Task: estimate the r²SCAN result for an excess Au atom in non-crystalline Si3N4 (charge +3 e, most stable site in each amorphous cell, cell-averaged) (remark: this method missed its lab check; a learned potential made the glass; charge or spin leaves the guest in some cells; the guest binds to a flaw of the glass in some cells).
Answer: distance from Au to its nearest atom 2.07 Å